{"compound": "gas-phase reaction AlMe2(OiPr) + H2O → AlMe2(OH) + iPrOH", "method": "transition-state theory on CCSD(T)//PBE0-D3(BJ)", "remark": "not checked against measurements; the saddle lies below the separated products; the reactants first form a complex; the barrier from the reactants' complex may be much higher", "log10 of the rate per molecule in s⁻¹ under 100 Pa of the co-reactant (300 °C)": 6.5, "log10 of the rate per molecule in s⁻¹ under 100 Pa of the co-reactant (400 °C)": 5.9}